Calculated properties

In6AlAs6Sb (R3m) was studied in r²SCAN0, where its theoretical width of the largest electronic gap close to E_F equals 1.032 eV and its theoretical E_LUMO − E_HOMO equals 1.032 eV. Within HSE, a neutral P self-interstitial in BaMnPF (P4/nmm) (32-atom cell) is found to have a N(E) within ~0.4 eV of E_F of 0.210 states/eV per atom, a spin polarization near the Fermi level of 19.08 % and a maximum spin magnetic moment on a single atom of 3.454 Bohr magnetons.